* ZrVCN (No. 51): r2SCAN meta-GGA cell volume per atom 11 Å³/atom
* Ti6NiPt (Pm-3), 1 + 1 superlattice: GGA-PBEsol cell volume per atom 15 Å³/atom
* ζ-Nb4C3: GGA-PBEsol cell volume per atom 12 Å³/atom
* MgLaCu2 (No. 194): GGA-PBEsol cell volume per atom 20 Å³/atom
* MnCoFe2 (No. 123), (2,2) superlattice: GGA-PBEsol cell volume per atom 11 Å³/atom
* In2Se2TeS (No. 12), (2,2) superlattice: PET-MAD-S 1.6 (machine-learned potential) cell volume per atom 27 Å³/atom
* Ba2CaMgPb2 (No. 26), (1,1) superlattice: PET-OMAD-S (machine-learned potential) cell volume per atom 35 Å³/atom
* Ti3S (No. 63): HSE06 hybrid DFT cell volume per atom 15 Å³/atom
* Ti6SnGeN2 (No. 12), (2,2) superlattice: GGA-PBEsol cell volume per atom 14 Å³/atom
* LiSmTe2 (No. 166): GGA-PBEsol cell volume per atom 29 Å³/atom
* Cr4Mn6AlIn (No. 123), (1,1) superlattice: r2SCAN meta-GGA cell volume per atom 12 Å³/atom
* Cd2TeSSe4 (No. 12), (1,1) superlattice: GGA-PBEsol cell volume per atom 24 Å³/atom